Formula  Symmetry  System  Method  Density of states within about 0.2 eV of the Fermi level [states/eV per atom]
Ra  -  (110) film, about 11 Å thick, with Ba for the outermost Ra  DFT-LDA  1.119
(001) MnP-type zirconium monotelluride surface  Pnma  t_film = 3.5 Å  DFT (PBEsol)  1.809
(001) HfGa2-type Al2Ti surface  -  t_film = 6.0 Å  DFT (PBE)  0.444
TaNbN2  P-6m2  (11-20) surface, 7.4 Å film  DFT (PBEsol)  0.539